Simulation summary

Compound  Symmetry  Theory  Result
LiAlF4 (lithium aluminum fluoride)  Cmc21  r2SCAN, of the electrons alone, at long wavelengths  optical index n 1.367; birefringence 0.008
CaAu4Zn2 intermetallic  I4/mmm  DFT-r2SCAN  theoretical energy band gap 0.00 eV